Relaxed structures from a DFT study of these cases:
- H2 adsorbed on β-Si3N4(0001) with 6.0 OH and 6.0 NH per nm², carrying the product of O-H* + RuCpEt(CO)2 → O-Ru(C5H5)(CO)2* + C2H6
- the reaction Ru(C5H5)(CO)2* + H2 → RuH(C5H5)(CO)2* + H* (with that H on an atom that held the fragment) on β-Si3N4(0001) with 6.0 OH and 6.0 NH per nm², carrying the product of O-H* + RuCpEt(CO)2 → O-Ru(C5H5)(CO)2* + C2H6
- the reaction Ru(C5H5)(CO)2* + H2 → RuH(CO)2* + CpH on β-Si3N4(0001) with 6.0 OH and 6.0 NH per nm², carrying the product of O-H* + RuCpEt(CO)2 → O-Ru(C5H5)(CO)2* + C2H6

They can include metastable forms and reference structures, such as a clean host or a free molecule. Learned potentials proposed many of the starting structures, and made any amorphous part.

A slab (C7H40N60O11RuSi45), relaxed in r2SCAN+rVV10 with the first 60 atoms held:
164
Lattice="13.1581 0 0 -6.5791 11.3953 0 0 0 27.5" pbc="T T F"
H 10.907 0.976 6
H 6.859 1.361 6
H 1.971 1.461 6
H 4.328 4.775 6
H 0.28 5.159 6
H 8.55 5.26 6
H -2.251 8.573 6
H 6.859 8.958 6
H 1.971 9.058 6
H 4.546 1.866 6.36
H -0.657 2.727 6.36
H 9.269 3.005 6.359
H -2.033 5.664 6.36
H 5.922 6.525 6.36
H 2.689 6.803 6.359
H 4.546 9.463 6.36
H -0.657 10.323 6.36
H -3.89 10.602 6.359
N 8.772 0 7.197
Si 10.487 0.212 7.197
Si 7.731 1.379 7.197
Si 1.52 2.207 7.197
N -0.203 2.392 7.197
N 4.609 2.426 7.197
N 8.752 2.779 7.197
N 2.193 3.798 7.197
Si 3.908 4.011 7.197
Si 1.152 5.177 7.197
Si 8.099 6.006 7.197
N -1.97 6.225 7.197
N 6.376 6.191 7.197
N 2.173 6.577 7.197
N -4.386 7.597 7.197
Si -2.672 7.809 7.197
Si 7.731 8.975 7.197
Si 1.52 9.804 7.197
N -0.203 9.989 7.197
N 4.609 10.023 7.197
N -4.406 10.375 7.197
N 4.386 0 8.649
N 10.985 1.02 8.649
N 1.97 1.372 8.649
N 6.783 1.406 8.649
Si 5.059 1.591 8.649
Si -1.152 2.42 8.649
Si 9.251 3.586 8.649
N -2.193 3.799 8.649
N 4.406 4.818 8.649
N 0.203 5.205 8.649
N 8.549 5.171 8.649
Si -1.52 5.389 8.649
Si 5.427 6.218 8.649
Si 2.672 7.384 8.649
N 4.386 7.597 8.649
N -2.173 8.617 8.649
N 1.97 8.969 8.649
N 6.782 9.003 8.649
Si 5.059 9.188 8.649
Si -1.152 10.017 8.649
Si -3.908 11.183 8.649
N 8.772 0.001 10.124
Si 10.494 0.199 10.098
Si 7.74 1.393 10.099
Si 1.51 2.213 10.102
N -0.218 2.397 10.102
N 4.617 2.415 10.095
N 8.769 2.791 10.101
N 2.194 3.805 10.117
Si 3.913 3.999 10.095
Si 1.159 5.191 10.098
Si 8.085 6.006 10.098
N -1.965 6.208 10.1
N 6.359 6.191 10.098
N 2.181 6.593 10.1
N -4.384 7.593 10.12
Si -2.665 7.797 10.102
Si 7.737 8.981 10.097
Si 1.502 9.807 10.098
N -0.223 9.993 10.101
N 4.611 10.004 10.099
N -4.396 10.383 10.098
N 1.964 1.396 11.549
N 4.42 4.794 11.545
N 6.787 8.972 11.539
N 4.385 0.009 11.638
N 11.001 0.991 11.551
N 6.8 1.436 11.551
Si 5.075 1.589 11.555
Si -1.153 2.402 11.57
Si 9.25 3.604 11.566
N 0.218 5.229 11.551
N 8.522 5.173 11.552
Si -1.505 5.389 11.565
Si 5.415 6.206 11.559
Si 2.658 7.404 11.563
N -2.17 8.598 11.555
N 1.937 8.975 11.553
Si 5.077 9.172 11.555
Si -1.176 10.01 11.561
Si -3.922 11.205 11.56
N -2.187 3.795 11.669
N 4.377 7.591 11.661
N -4.449 10.345 12.925
Si 10.469 0.213 13.012
Si 7.729 1.363 13.018
Si 1.558 2.2 13.04
N -0.158 2.415 12.988
N 4.566 2.438 12.971
N 8.765 2.732 12.974
Si 3.893 4.019 13.007
Si 1.153 5.16 13.014
Si 8.118 6.022 13.016
N -2.025 6.249 12.963
N 6.411 6.222 12.969
N 2.173 6.541 12.977
Si -2.694 7.838 13.031
Si 7.731 8.973 13.009
Si 1.526 9.817 13.017
N -0.176 10.026 12.969
N 4.561 10.027 12.964
N 2.195 3.809 13.146
N 8.769 0.001 13.154
N -4.392 7.606 13.158
H 4.029 1.815 13.582
H 9.54 2.632 13.63
H -0.457 3.161 13.618
H -2.483 5.627 13.629
H 2.953 6.436 13.626
H 6.108 6.945 13.621
H 4.083 9.404 13.615
H -0.485 10.743 13.625
H -4.392 10.95 13.747
H 11.847 1.426 14.174
H 5.971 1.944 14.156
H 8.455 4.233 14.227
H 5.288 5.209 14.191
H 1.868 8.029 14.223
H -1.264 8.968 14.214
H 6.003 9.587 14.177
O 10.948 1.074 14.31
O 2.146 1.326 14.251
O 6.727 1.345 14.311
O 4.376 4.887 14.303
O 0.173 5.114 14.324
O 8.63 5.184 14.321
H -0.56 5.748 14.252
O 2.041 8.981 14.322
O 6.752 8.98 14.324
O -2.168 8.636 14.354
H -3.147 10.331 15.56
Ru 1.948 1.505 16.302
C 0.206 2.16 16.336
C -3.534 10.855 16.426
O -0.851 2.577 16.493
C 2.527 3.279 16.482
H -5.609 10.053 16.55
O 2.849 4.335 16.782
C -4.854 10.722 16.934
H 4.773 0.721 17.046
C 3.748 0.417 17.192
C 1.611 0.216 18.054
C 2.853 0.896 18.211
H 0.741 0.34 18.679
H 3.091 1.612 18.982

A slab (C7H42N60O11RuSi45), relaxed in r2SCAN+rVV10 with the first 60 atoms held:
166
Lattice="13.1581 0 0 -6.5791 11.3953 0 0 0 27.5" pbc="T T F"
H 10.907 0.976 6
H 6.859 1.361 6
H 1.971 1.461 6
H 4.328 4.775 6
H 0.28 5.159 6
H 8.55 5.26 6
H -2.251 8.573 6
H 6.859 8.958 6
H 1.971 9.058 6
H 4.546 1.866 6.36
H -0.657 2.727 6.36
H 9.269 3.005 6.359
H -2.033 5.664 6.36
H 5.922 6.525 6.36
H 2.689 6.803 6.359
H 4.546 9.463 6.36
H -0.657 10.323 6.36
H -3.89 10.602 6.359
N 8.772 0 7.197
Si 10.487 0.212 7.197
Si 7.731 1.379 7.197
Si 1.52 2.207 7.197
N -0.203 2.392 7.197
N 4.609 2.426 7.197
N 8.752 2.779 7.197
N 2.193 3.798 7.197
Si 3.908 4.011 7.197
Si 1.152 5.177 7.197
Si 8.099 6.006 7.197
N -1.97 6.225 7.197
N 6.376 6.191 7.197
N 2.173 6.577 7.197
N -4.386 7.597 7.197
Si -2.672 7.809 7.197
Si 7.731 8.975 7.197
Si 1.52 9.804 7.197
N -0.203 9.989 7.197
N 4.609 10.023 7.197
N -4.406 10.375 7.197
N 4.386 0 8.649
N 10.985 1.02 8.649
N 1.97 1.372 8.649
N 6.783 1.406 8.649
Si 5.059 1.591 8.649
Si -1.152 2.42 8.649
Si 9.251 3.586 8.649
N -2.193 3.799 8.649
N 4.406 4.818 8.649
N 0.203 5.205 8.649
N 8.549 5.171 8.649
Si -1.52 5.389 8.649
Si 5.427 6.218 8.649
Si 2.672 7.384 8.649
N 4.386 7.597 8.649
N -2.173 8.617 8.649
N 1.97 8.969 8.649
N 6.782 9.003 8.649
Si 5.059 9.188 8.649
Si -1.152 10.017 8.649
Si -3.908 11.183 8.649
N 8.772 0.001 10.124
Si 10.494 0.198 10.097
Si 7.74 1.393 10.099
Si 1.511 2.213 10.102
N -0.218 2.398 10.102
N 4.617 2.415 10.095
N 8.769 2.791 10.101
N 2.194 3.805 10.117
Si 3.913 3.999 10.095
Si 1.159 5.191 10.098
Si 8.085 6.006 10.098
N -1.965 6.208 10.1
N 6.359 6.191 10.098
N 2.181 6.593 10.101
N -4.384 7.593 10.119
Si -2.665 7.797 10.101
Si 7.737 8.98 10.097
Si 1.502 9.807 10.098
N -0.223 9.993 10.101
N 4.612 10.004 10.099
N -4.396 10.383 10.098
N 11.001 0.992 11.55
N 1.964 1.396 11.549
N 4.419 4.794 11.546
N 6.787 8.97 11.539
N 4.384 0.008 11.639
N 6.799 1.435 11.551
Si 5.075 1.588 11.556
Si -1.154 2.403 11.57
Si 9.249 3.604 11.565
N 0.218 5.229 11.551
N 8.522 5.172 11.552
Si -1.505 5.389 11.565
Si 5.415 6.206 11.559
Si 2.658 7.404 11.564
N -2.17 8.598 11.555
N 1.937 8.975 11.553
Si 5.077 9.173 11.556
Si -1.176 10.01 11.562
Si -3.922 11.205 11.56
N -2.187 3.795 11.669
N 4.377 7.591 11.662
N -4.451 10.345 12.925
Si 10.468 0.214 13.009
Si 7.728 1.363 13.018
Si 1.558 2.199 13.04
N -0.159 2.415 12.989
N 4.566 2.438 12.971
N 8.764 2.732 12.974
Si 3.893 4.019 13.008
Si 1.153 5.16 13.014
Si 8.118 6.021 13.016
N -2.024 6.248 12.963
N 6.411 6.22 12.97
N 2.172 6.541 12.977
Si -2.694 7.838 13.031
Si 7.731 8.971 13.009
Si 1.527 9.817 13.017
N -0.176 10.025 12.969
N 4.563 10.03 12.964
N 2.195 3.808 13.146
N 8.769 0.001 13.155
N -4.391 7.604 13.157
H 4.029 1.815 13.583
H 9.539 2.632 13.63
H -0.455 3.165 13.615
H -2.484 5.627 13.628
H 2.952 6.437 13.627
H 6.109 6.943 13.622
H 4.092 9.409 13.622
H -0.485 10.742 13.625
H -4.389 10.947 13.748
H 11.846 1.436 14.162
H 5.97 1.944 14.158
H 8.455 4.233 14.228
H 5.287 5.209 14.191
H -0.563 5.746 14.248
H 1.867 8.03 14.226
H -1.263 8.97 14.21
H 6.013 9.586 14.204
O 10.948 1.081 14.305
O 2.145 1.325 14.251
O 6.727 1.344 14.311
O 4.375 4.887 14.304
O 0.171 5.114 14.323
O 8.631 5.184 14.321
O 2.041 8.981 14.323
O 6.758 8.97 14.328
O -2.166 8.636 14.352
H -3.142 10.324 15.56
H 4.725 10.749 16.241
Ru 1.938 1.491 16.302
C 0.194 2.141 16.34
C -3.538 10.844 16.424
O -0.866 2.548 16.504
C 2.513 3.266 16.49
H -5.613 10.037 16.528
H 4.813 10.096 16.589
O 2.836 4.321 16.789
C -4.861 10.704 16.922
H 4.76 0.713 17.062
C 3.735 0.405 17.2
C 1.592 0.193 18.044
C 2.83 0.877 18.214
H 0.715 0.311 18.662
H 3.06 1.59 18.99

A slab (C7H42N60O11RuSi45), relaxed in r2SCAN+rVV10 with the first 60 atoms held:
166
Lattice="13.1581 0 0 -6.5791 11.3953 0 0 0 27.5" pbc="T T F"
H 10.907 0.976 6
H 6.859 1.361 6
H 1.971 1.461 6
H 4.328 4.775 6
H 0.28 5.159 6
H 8.55 5.26 6
H -2.251 8.573 6
H 6.859 8.958 6
H 1.971 9.058 6
H 4.546 1.866 6.36
H -0.657 2.727 6.36
H 9.269 3.005 6.359
H -2.033 5.664 6.36
H 5.922 6.525 6.36
H 2.689 6.803 6.359
H 4.546 9.463 6.36
H -0.657 10.323 6.36
H -3.89 10.602 6.359
N 8.772 0 7.197
Si 10.487 0.212 7.197
Si 7.731 1.379 7.197
Si 1.52 2.207 7.197
N -0.203 2.392 7.197
N 4.609 2.426 7.197
N 8.752 2.779 7.197
N 2.193 3.798 7.197
Si 3.908 4.011 7.197
Si 1.152 5.177 7.197
Si 8.099 6.006 7.197
N -1.97 6.225 7.197
N 6.376 6.191 7.197
N 2.173 6.577 7.197
N -4.386 7.597 7.197
Si -2.672 7.809 7.197
Si 7.731 8.975 7.197
Si 1.52 9.804 7.197
N -0.203 9.989 7.197
N 4.609 10.023 7.197
N -4.406 10.375 7.197
N 4.386 0 8.649
N 10.985 1.02 8.649
N 1.97 1.372 8.649
N 6.783 1.406 8.649
Si 5.059 1.591 8.649
Si -1.152 2.42 8.649
Si 9.251 3.586 8.649
N -2.193 3.799 8.649
N 4.406 4.818 8.649
N 0.203 5.205 8.649
N 8.549 5.171 8.649
Si -1.52 5.389 8.649
Si 5.427 6.218 8.649
Si 2.672 7.384 8.649
N 4.386 7.597 8.649
N -2.173 8.617 8.649
N 1.97 8.969 8.649
N 6.782 9.003 8.649
Si 5.059 9.188 8.649
Si -1.152 10.017 8.649
Si -3.908 11.183 8.649
N 8.772 0.001 10.124
Si 10.493 0.198 10.098
Si 7.739 1.393 10.099
Si 1.512 2.21 10.108
N -0.217 2.396 10.099
N 4.618 2.413 10.097
N 8.769 2.791 10.1
N 2.194 3.802 10.119
Si 3.914 3.997 10.096
Si 1.16 5.189 10.097
Si 8.084 6.007 10.097
N -1.963 6.211 10.098
N 6.358 6.188 10.099
N 2.182 6.592 10.099
N -4.385 7.594 10.117
Si -2.666 7.799 10.102
Si 7.737 8.982 10.095
Si 1.501 9.807 10.098
N -0.223 9.992 10.101
N 4.61 10.003 10.097
N -4.396 10.385 10.1
N 4.416 4.788 11.55
N 0.22 5.23 11.55
N 8.523 5.174 11.549
N 6.786 8.972 11.534
Si 5.076 9.168 11.55
N 4.385 0.008 11.639
N 11.004 0.99 11.551
N 1.959 1.394 11.564
N 6.803 1.438 11.555
Si 5.077 1.587 11.56
Si -1.158 2.405 11.562
Si 9.253 3.608 11.559
Si -1.502 5.392 11.562
Si 5.414 6.199 11.561
Si 2.659 7.403 11.561
N -2.173 8.599 11.557
N 1.94 8.976 11.552
Si -1.176 10.009 11.563
Si -3.921 11.205 11.564
N -2.186 3.8 11.657
N 4.378 7.587 11.659
N -4.45 10.345 12.931
Si 10.475 0.21 13.012
Si 7.742 1.37 13.017
N -0.173 2.43 12.981
N 4.563 2.434 12.977
N 8.78 2.735 12.966
Si 3.885 4.014 13.013
Si 1.154 5.161 13.012
Si 8.117 6.019 13.015
N -2.02 6.25 12.962
N 6.41 6.212 12.971
N 2.175 6.539 12.973
Si -2.696 7.836 13.033
Si 7.731 8.97 13.003
Si 1.527 9.819 13.015
N -0.173 10.024 12.966
N 4.559 10.019 12.962
Si 1.539 2.195 13.058
N 8.775 0.002 13.157
N 2.188 3.802 13.155
N 8.763 7.603 13.152
H 4.059 1.805 13.607
H 9.553 2.643 13.625
H -0.474 3.186 13.596
H -2.477 5.627 13.628
H 2.956 6.433 13.621
H 6.109 6.937 13.623
H 4.062 9.397 13.6
H -0.498 10.718 13.637
H -4.416 10.96 13.748
H 11.868 1.425 14.144
H 5.972 9.564 14.114
H 6.006 1.981 14.172
H 8.459 4.234 14.233
H 5.276 5.203 14.206
H -0.563 5.765 14.234
H 1.871 8.028 14.216
O 10.977 1.058 14.312
O 2.056 1.319 14.304
O 6.765 1.387 14.323
O 4.361 4.887 14.309
O 0.175 5.137 14.321
O 8.635 5.186 14.321
H -1.295 8.961 14.273
O 2.046 8.98 14.319
O 6.733 8.978 14.303
O -2.199 8.623 14.371
H -2.227 11.127 14.977
H 4.914 0.141 15.245
H -4.123 10.031 15.822
C -0.008 2.532 16.157
O -0.995 3.111 16.24
Ru 1.543 1.515 16.317
H 6.443 10.39 16.383
C 2.522 3.087 16.598
C -4.516 10.66 16.609
O 3.091 4.02 16.938
C -5.892 10.871 16.884
C 2.84 0.045 17.495
H 3.916 0.086 17.532
C 0.609 0.404 17.973
C 1.934 0.764 18.348
H -0.299 0.76 18.437
H 2.208 1.427 19.153

A slab (C7H40N60O11RuSi45), relaxed in r2SCAN+rVV10 with the first 60 atoms held:
164
Lattice="13.1581 0 0 -6.5791 11.3953 0 0 0 27.5" pbc="T T F"
H 10.907 0.976 6
H 6.859 1.361 6
H 1.971 1.461 6
H 4.328 4.775 6
H 0.28 5.159 6
H 8.55 5.26 6
H -2.251 8.573 6
H 6.859 8.958 6
H 1.971 9.058 6
H 4.546 1.866 6.36
H -0.657 2.727 6.36
H 9.268 3.005 6.359
H -2.033 5.664 6.36
H 5.922 6.525 6.36
H 2.69 6.803 6.359
H 4.546 9.463 6.36
H -0.657 10.323 6.36
H -3.89 10.602 6.359
N 8.772 0 7.197
Si 10.487 0.212 7.197
Si 7.731 1.378 7.197
Si 1.52 2.207 7.197
N -0.203 2.392 7.197
N 4.609 2.426 7.197
N 8.752 2.779 7.197
N 2.193 3.798 7.197
Si 3.908 4.011 7.197
Si 1.152 5.177 7.197
Si 8.099 6.006 7.197
N -1.97 6.225 7.197
N 6.376 6.19 7.197
N 2.173 6.577 7.197
N -4.386 7.597 7.197
Si -2.672 7.809 7.197
Si 7.731 8.975 7.197
Si 1.52 9.804 7.197
N -0.203 9.989 7.197
N 4.609 10.023 7.197
N -4.406 10.375 7.197
N 4.386 0 8.649
N 10.985 1.02 8.649
N 1.97 1.372 8.649
N 6.782 1.406 8.649
Si 5.059 1.591 8.649
Si -1.152 2.42 8.649
Si 9.251 3.586 8.649
N -2.193 3.798 8.649
N 4.406 4.818 8.649
N 0.203 5.205 8.649
N 8.549 5.171 8.649
Si -1.52 5.39 8.649
Si 5.427 6.218 8.649
Si 2.672 7.384 8.649
N 4.386 7.597 8.649
N -2.173 8.617 8.649
N 1.97 8.969 8.649
N 6.782 9.003 8.649
Si 5.059 9.188 8.649
Si -1.152 10.017 8.649
Si -3.908 11.183 8.649
N 8.772 0.001 10.124
Si 10.494 0.199 10.099
Si 7.74 1.393 10.099
Si 1.51 2.213 10.102
N -0.219 2.397 10.102
N 4.616 2.415 10.094
N 8.768 2.791 10.101
N 2.194 3.805 10.117
Si 3.913 3.999 10.095
Si 1.159 5.191 10.098
Si 8.085 6.006 10.098
N -1.965 6.208 10.1
N 6.359 6.192 10.098
N 2.182 6.593 10.101
N -4.384 7.593 10.119
Si -2.666 7.797 10.101
Si 7.736 8.981 10.098
Si 1.502 9.807 10.098
N -0.222 9.993 10.101
N 4.612 10.004 10.1
N -4.397 10.383 10.099
N 1.963 1.396 11.549
N 4.42 4.794 11.546
N 6.788 8.971 11.541
N 4.384 0.007 11.639
N 10.999 0.992 11.552
N 6.799 1.436 11.55
Si 5.074 1.587 11.554
Si -1.154 2.402 11.571
Si 9.249 3.604 11.565
N 0.218 5.229 11.551
N 8.521 5.172 11.552
Si -1.505 5.388 11.564
Si 5.415 6.207 11.559
Si 2.658 7.405 11.565
N -2.17 8.597 11.555
N 1.937 8.976 11.553
Si 5.078 9.175 11.558
Si -1.176 10.01 11.561
Si -3.923 11.205 11.561
N -2.187 3.795 11.669
N 4.377 7.593 11.663
N -4.45 10.345 12.927
Si 10.468 0.216 13.013
Si 7.727 1.364 13.018
Si 1.557 2.201 13.039
N -0.158 2.415 12.988
N 4.565 2.436 12.97
N 8.763 2.733 12.974
Si 3.895 4.019 13.007
Si 1.152 5.16 13.014
Si 8.118 6.022 13.016
N -2.025 6.247 12.962
N 6.411 6.221 12.971
N 2.172 6.541 12.978
Si -2.694 7.836 13.03
Si 7.732 8.972 13.012
Si 1.527 9.818 13.018
N -0.176 10.025 12.969
N 4.563 10.033 12.965
N 2.196 3.809 13.146
N 8.767 0.003 13.156
N -4.391 7.604 13.156
H 4.02 1.813 13.575
H 9.539 2.63 13.629
H -0.456 3.159 13.62
H -2.486 5.626 13.626
H 2.949 6.439 13.63
H 6.11 6.947 13.622
H 4.096 9.41 13.624
H -0.486 10.741 13.625
H -4.394 10.947 13.751
H 5.959 1.949 14.129
O 2.143 1.325 14.248
H 11.844 1.425 14.189
H 8.455 4.231 14.224
H 5.295 5.208 14.181
H -0.566 5.745 14.242
H 1.865 8.032 14.231
H -1.255 8.954 14.211
H 6.023 9.592 14.215
O 10.94 1.083 14.311
O 6.718 1.355 14.307
O 4.386 4.881 14.305
O 0.167 5.112 14.32
O 8.63 5.183 14.321
O 2.04 8.983 14.324
O 6.762 8.97 14.332
O -2.161 8.631 14.352
H -2.929 10.448 15.477
Ru 2.139 1.57 16.299
C 2.433 3.419 16.379
C -3.179 11.02 16.362
H 5.112 1.048 16.541
C 0.32 1.936 16.483
O 2.592 4.527 16.615
O -0.776 2.169 16.726
C 4.156 0.699 16.901
H -5.115 10.097 16.949
C -4.354 10.842 17.127
C 3.434 1.196 18.038
C 2.242 0.429 18.176
H 3.749 1.998 18.688
H 1.502 0.545 18.952

A slab (C7H42N60O11RuSi45), relaxed in r2SCAN+rVV10 with the first 60 atoms held:
166
Lattice="13.1581 0 0 -6.5791 11.3953 0 0 0 27.5" pbc="T T F"
H 10.907 0.976 6
H 6.859 1.361 6
H 1.971 1.461 6
H 4.328 4.775 6
H 0.28 5.159 6
H 8.55 5.26 6
H -2.251 8.573 6
H 6.859 8.958 6
H 1.971 9.058 6
H 4.546 1.866 6.36
H -0.657 2.727 6.36
H 9.268 3.005 6.359
H -2.033 5.664 6.36
H 5.922 6.525 6.36
H 2.69 6.803 6.359
H 4.546 9.463 6.36
H -0.657 10.323 6.36
H -3.89 10.602 6.359
N 8.772 0 7.197
Si 10.487 0.212 7.197
Si 7.731 1.378 7.197
Si 1.52 2.207 7.197
N -0.203 2.392 7.197
N 4.609 2.426 7.197
N 8.752 2.779 7.197
N 2.193 3.798 7.197
Si 3.908 4.011 7.197
Si 1.152 5.177 7.197
Si 8.099 6.006 7.197
N -1.97 6.225 7.197
N 6.376 6.19 7.197
N 2.173 6.577 7.197
N -4.386 7.597 7.197
Si -2.672 7.809 7.197
Si 7.731 8.975 7.197
Si 1.52 9.804 7.197
N -0.203 9.989 7.197
N 4.609 10.023 7.197
N -4.406 10.375 7.197
N 4.386 0 8.649
N 10.985 1.02 8.649
N 1.97 1.372 8.649
N 6.782 1.406 8.649
Si 5.059 1.591 8.649
Si -1.152 2.42 8.649
Si 9.251 3.586 8.649
N -2.193 3.798 8.649
N 4.406 4.818 8.649
N 0.203 5.205 8.649
N 8.549 5.171 8.649
Si -1.52 5.39 8.649
Si 5.427 6.218 8.649
Si 2.672 7.384 8.649
N 4.386 7.597 8.649
N -2.173 8.617 8.649
N 1.97 8.969 8.649
N 6.782 9.003 8.649
Si 5.059 9.188 8.649
Si -1.152 10.017 8.649
Si -3.908 11.183 8.649
N 8.771 -0.001 10.12
Si 10.492 0.199 10.098
Si 7.738 1.389 10.098
Si 1.507 2.213 10.098
N -0.22 2.396 10.104
N 4.61 2.408 10.099
N 8.767 2.788 10.099
N 2.193 3.802 10.114
Si 3.913 3.998 10.096
Si 1.162 5.192 10.097
Si 8.086 6.006 10.097
N -1.965 6.205 10.101
N 6.36 6.195 10.098
N 2.188 6.592 10.102
N -4.382 7.594 10.114
Si -2.664 7.794 10.098
Si 7.74 8.981 10.096
Si 1.502 9.806 10.1
N -0.224 9.998 10.102
N 4.617 10.008 10.101
N -4.401 10.39 10.101
N 10.983 1.004 11.546
N 6.792 1.426 11.547
N 4.421 4.796 11.544
N 0.221 5.229 11.548
N 8.525 5.166 11.545
N -2.161 8.591 11.549
N 6.797 8.99 11.542
N 1.953 1.388 11.551
Si 5.07 1.583 11.561
Si -1.161 2.4 11.57
Si 9.249 3.598 11.562
Si -1.499 5.386 11.566
Si 5.416 6.209 11.559
Si 2.668 7.409 11.565
N 1.938 8.974 11.551
Si 5.082 9.19 11.569
Si -1.17 10.005 11.566
Si -3.933 11.2 11.571
N -2.187 3.796 11.671
N 4.387 7.6 11.665
N -2.207 11.393 11.671
Si 10.458 0.223 13.01
Si 7.723 1.36 13.014
Si 1.547 2.226 13.016
N -0.161 2.402 12.987
N 4.566 2.447 12.967
N 8.752 2.734 12.969
Si 3.893 4.027 13.008
Si 1.155 5.166 13.011
Si 8.118 6.003 13.01
N -2.002 6.246 12.973
N 6.413 6.207 12.968
N 2.179 6.541 12.971
Si -2.69 7.821 13.012
Si 7.725 8.933 13.005
Si 1.536 9.811 13.023
N -0.173 10.016 12.973
N 4.581 10.068 12.952
N -4.457 10.328 12.954
N 8.76 0.002 13.146
N 2.197 3.811 13.118
N 8.778 7.58 13.122
H 4.106 1.825 13.631
H 9.527 2.626 13.625
H -0.464 3.121 13.646
H -2.47 5.626 13.634
H 2.947 6.451 13.635
H 6.106 6.918 13.631
H -0.474 10.736 13.629
H 4.299 9.46 13.715
H -3.785 10.405 13.71
H 11.815 1.411 14.233
H 6.009 1.975 14.213
H 8.462 4.224 14.232
H 5.271 5.201 14.223
H -0.553 5.75 14.247
H 1.856 8.032 14.247
H -1.328 9.01 14.24
O 10.891 1.121 14.307
O 6.735 1.336 14.316
O 2.134 1.458 14.336
O 4.356 4.886 14.317
O 0.18 5.117 14.319
O 8.636 5.177 14.32
O -2.241 8.684 14.328
O 6.773 8.79 14.33
O 2.037 8.982 14.332
H 1.584 0.757 14.72
H 6.407 9.61 14.691
H -6.419 11.259 15.29
H -3.965 9.669 15.937
O -0.599 2.733 16.63
C -0.292 1.633 16.741
C -4.413 10.047 16.844
O 3.928 10.347 16.779
C 5.015 10.71 16.809
Ru -6.357 11.246 16.895
H 3.097 0.67 17.084
H 7.418 8.363 17.438
C -4.158 11.309 17.45
C -5.353 9.349 17.643
C -4.933 11.376 18.654
C -5.666 10.172 18.775
H 1.625 0.81 19.344
H 6.816 9.917 19.576
